DFT results

Formula; System; Theory; Remark; Result
amorphous InGaZnO4; "In atom (neighbours O at 2.12, 2.12, 2.13, 2.14 and 2.22 Å; nearest metal Zn at 3.12 Å; 5.06 Å from the defect) at an O vacancy with one H 4.1 Å away (charge 0; as H on metal; the missing O was bonded to 2 In, 1 Ga and 1 Zn; the metals nearest to the vacant site are In at 1.9 Å, In at 2.1 Å, Zn at 2.2 Å, Ga at 3.3 Å and Ga at 3.4 Å)"; r2SCAN meta-GGA; "a learned potential made the glass; it may ionize in a larger cell; this form is never the stable one in HSE06"; "s-orbital spin population in the atom's PAW sphere 0.004 electrons; l = 1 projected spin population in the atom's PAW augmentation sphere 0.000 electrons; d spin density integrated over the atom's PAW sphere 0.000 electrons"
amorphous 4:2:3 indium-gallium-zinc oxide; "Zn atom (neighbours O at 1.88, 1.93 and 2.01 Å; nearest metal In at 2.66 Å; 1.86 Å from the defect) at an O vacancy holding one H (charge 0; as H on metal; the missing O was bonded to 2 In and 1 Zn; nearest metals Zn at 1.9 Å, In at 1.9 Å, In at 2.9 Å, In at 2.9 Å and Ga at 3.2 Å)"; HSE06 on r2SCAN geometries; "a learned potential made the glass; this form is never the stable one in HSE06"; "s-orbital spin population in the atom's PAW sphere 0.044 electrons; l = 1 projected spin population in the atom's PAW augmentation sphere 0.061 electrons; d spin density integrated over the atom's PAW sphere 0.014 electrons"
a-Ga2O3; "Ga atom (neighbours O at 1.89, 1.92, 2.09 and 2.09 Å; nearest metal Ga at 3.05 Å; 1.76 Å from the defect) with the most spin in its sphere at an O vacancy with one H 2.5 Å away (charge 0; as H on metal; the missing O was bonded to 3 Ga; the metals nearest to the vacant site are Ga at 1.8 Å, Ga at 1.8 Å, Ga at 2.5 Å, Ga at 3.1 Å and Ga at 3.4 Å)"; r2SCAN meta-GGA; "a learned potential made the glass; this form is never the stable one in HSE06"; "s-orbital spin population in the atom's PAW sphere 0.137 electrons; l = 1 projected spin population in the atom's PAW augmentation sphere 0.095 electrons; d spin density integrated over the atom's PAW sphere 0.005 electrons"
amorphous In-Ga-Zn oxide (In:Ga:Zn = 2:1:1); "H atom (neighbours Ga at 1.63 Å (which has 4 O), Zn at 1.91 Å (4 O); nearest O at 2.35 and 2.44 Å) at an O vacancy with one H 3.2 Å away (charge 0; as H on metal; the missing O was bonded to 2 Ga and 1 Zn; the metals nearest to the vacant site are Ga at 1.8 Å, In at 1.9 Å, Zn at 1.9 Å, Ga at 3.2 Å and Ga at 3.3 Å)"; LAK on r2SCAN geometries; "a learned potential made the glass; this form is never the stable one in HSE06"; s-orbital spin population in the atom's PAW sphere 0.001 electrons
amorphous Ga-Zn mixed oxide with a molar Ga-to-Zn ratio of 2:1; "O atom (neighbours Ga at 1.83 Å (which has 3 O), Ga at 1.88 Å (4 O), Zn at 2.17 Å (4 O); 3.16 Å from the defect) at an O vacancy holding one H (charge 0; as H on metal; the missing O was bonded to 2 Ga and 2 Zn; nearest metals Ga at 1.8 Å, Ga at 2.0 Å, Zn at 2.1 Å, Zn at 2.7 Å and Zn at 2.8 Å)"; r2SCAN meta-GGA; "a learned potential made the glass; this form is never the stable one in HSE06"; "s-orbital spin population in the atom's PAW sphere 0.006 electrons; l = 1 projected spin population in the atom's PAW augmentation sphere 0.032 electrons"
amorphous 2:1:2 indium-gallium-zinc oxide; "In atom (neighbours O at 2.10, 2.14 and 2.17 Å; nearest metal Ga at 2.96 Å; 1.73 Å from the defect) with the most spin in its sphere at an O vacancy holding one H (charge 0; as H on metal; the missing O was bonded to 2 In and 1 Ga; nearest metals Ga at 1.6 Å, In at 1.7 Å, Ga at 3.3 Å, In at 3.4 Å and Zn at 3.5 Å)"; r2SCAN meta-GGA; "a learned potential made the glass; it may ionize in a larger cell; this form is never the stable one in HSE06"; "s-orbital spin population in the atom's PAW sphere 0.191 electrons; l = 1 projected spin population in the atom's PAW augmentation sphere 0.090 electrons; d spin density integrated over the atom's PAW sphere -0.002 electrons"
amorphous Ga-Zn oxide (Ga:Zn = 1:2); "Zn atom (neighbours O at 1.94, 2.00, 2.05, 2.19 and 2.25 Å; nearest metal Ga at 2.75 Å; 4.49 Å from the defect) at an O vacancy (charge +1; the missing O was bonded to 2 Ga and 1 Zn; nearest metals Zn at 1.4 Å, Ga at 2.1 Å, Ga at 2.5 Å, Ga at 2.7 Å and Ga at 3.3 Å)"; r2SCAN meta-GGA; "a learned potential made the glass; this form is never the stable one in HSE06"; "s-orbital spin population in the atom's PAW sphere 0.003 electrons; l = 1 projected spin population in the atom's PAW augmentation sphere 0.002 electrons; d spin density integrated over the atom's PAW sphere 0.001 electrons"
amorphous 1:1:2 indium-gallium-zinc oxide; "O atom (neighbours Ga at 1.82 Å (which has 3 O), Zn at 1.90 Å (4 O), Zn at 1.98 Å (5 O); 5.04 Å from the defect) at an O vacancy (charge +1; the missing O was bonded to 2 Ga and 1 Zn; nearest metals Ga at 1.9 Å, Zn at 2.3 Å, Ga at 2.4 Å, Zn at 3.1 Å and Ga at 3.5 Å)"; r2SCAN meta-GGA; "a learned potential made the glass; this form is never the stable one in HSE06"; "s-orbital spin population in the atom's PAW sphere 0.005 electrons; l = 1 projected spin population in the atom's PAW augmentation sphere 0.049 electrons"
amorphous 2:3:1 indium-gallium-zinc oxide; "H atom (neighbours Ga at 1.62 Å (which has 4 O), In at 2.07 Å (6 O); nearest O at 2.35 and 2.58 Å) at an O vacancy with one H 3.4 Å away (charge 0; as H on metal; the missing O was bonded to 2 In and 2 Ga; the metals nearest to the vacant site are In at 2.2 Å, In at 2.3 Å, Zn at 2.4 Å, In at 2.7 Å and Ga at 3.2 Å)"; r2SCAN meta-GGA; "a learned potential made the glass; this form is never the stable one in HSE06"; s-orbital spin population in the atom's PAW sphere 0.001 electrons
amorphous Ga-Zn oxide (Ga:Zn = 1:5); "O atom (neighbours Zn at 1.87 Å (which has 2 O), Zn at 1.89 Å (4 O), Zn at 1.89 Å (4 O); 5.05 Å from the defect) at an O vacancy holding one H (charge 0; as H on metal; the missing O was bonded to 2 Ga and 1 Zn; nearest metals Ga at 1.7 Å, Zn at 2.0 Å, Ga at 2.9 Å, Zn at 3.0 Å and Zn at 3.3 Å)"; LAK on r2SCAN geometries; "a learned potential made the glass; it may ionize in a larger cell; this form is never the stable one in HSE06"; "s-orbital spin population in the atom's PAW sphere 0.006 electrons; l = 1 projected spin population in the atom's PAW augmentation sphere 0.033 electrons"
amorphous Ga-Zn mixed oxide with a molar Ga-to-Zn ratio of 1:1; "Ga atom (neighbours O at 1.83, 1.84, 1.85 and 1.86 Å; nearest metal Ga at 2.99 Å; 4.79 Å from the defect) at an O vacancy holding one H (charge 0; as H on metal; the missing O was bonded to 1 Ga and 3 Zn; nearest metals Zn at 1.8 Å, Ga at 1.9 Å, Zn at 1.9 Å, Zn at 2.0 Å and Zn at 3.7 Å)"; LAK on r2SCAN geometries; "a learned potential made the glass; it may ionize in a larger cell; this form is never the stable one in HSE06"; "s-orbital spin population in the atom's PAW sphere 0.004 electrons; l = 1 projected spin population in the atom's PAW augmentation sphere 0.003 electrons; d spin density integrated over the atom's PAW sphere 0.001 electrons"
amorphous In-Ga-Zn oxide (In:Ga:Zn = 3:1:1); "In atom (neighbours O at 2.07, 2.15, 2.21 and 2.34 Å; nearest metal In at 3.02 Å; 2.2 Å from the defect) with the most spin in its sphere at an O vacancy holding one H (charge 0; as H on metal; the missing O was bonded to 1 In and 3 Zn; nearest metals Zn at 2.0 Å, Zn at 2.0 Å, In at 2.2 Å, Zn at 2.8 Å and In at 3.0 Å)"; HSE06 on r2SCAN geometries; "a learned potential made the glass; it may ionize in a larger cell; this form is never the stable one in HSE06"; "s-orbital spin population in the atom's PAW sphere 0.083 electrons; l = 1 projected spin population in the atom's PAW augmentation sphere 0.046 electrons; d spin density integrated over the atom's PAW sphere 0.007 electrons"